| formula | system | functional | remark | result |
|---|---|---|---|---|
| elementary step NHNH* → 2NH* on the Mo(110) surface | - | optB88-vdW//rev-vdW-DF2 | the same calculation in rev-vdW-DF2 missed its lab check | forward activation barrier from the adsorbed reactant 0.20 eV; transition-state level on the energy profile, with the gas-phase reactant as zero -3.47 eV |
| Ga2O3 in the amorphous state | O atom (bonded to 3 Ga; 2.74 Å from the defect) at interstitial H (charge +1; as a hydroxyl; nearest metals Ga at 2.4 Å, Ga at 2.5 Å, Ga at 3.0 Å, Ga at 3.3 Å and Ga at 3.4 Å) | DFT (r2SCAN) | such values missed their lab check; a learned potential made the glass | nuclear quadrupole coupling constant C_Q of ¹⁷O 4.02 MHz; quadrupole asymmetry parameter η 0.33 |
| O-covered TiN(111) (1 ML O in the sites the next N layer would occupy), 1/3 of the O carrying H | MoO2Cl2 adsorbed on a full inhibitor layer of trimethoxy(propyl)silane (bound by Si(nPr)(OMe)3 + H* → SiC5H13O2* + CH4O; 1.8 per nm²), 1.62 nm² periodic slab model | optB88-vdW//r²SCAN+rVV10 | not checked against measurements; the adsorbed precursor is ionized, so this holds only at about one per cell | molecular adsorption energy, E(surface + molecule) − E(surface) − E(molecule) -0.94 eV |
| amorphous InGaZnO4 with 6.9 OH per nm² | surface O atom (bonded to Ga and 2 Zn; 2.8 Å below the adsorbate-free surface's top heavy atom) beside intact adsorbed pyridine, coverage 0.86 per nm² | HSE06 ΔSCF on r²SCAN+rVV10 geometries | its lab check passed, but had no case like this; one small patch, and a learned potential made the glass; the surface is metastable, as it has a lower form; a bond of the surface opens | O 1s XPS peak position on a binding-energy scale zeroed at the adsorbate-free surface's vacuum level and calibrated with one measured line 534.69 eV; XPS chemical shift of O 1s from the substrate component 0.15 eV |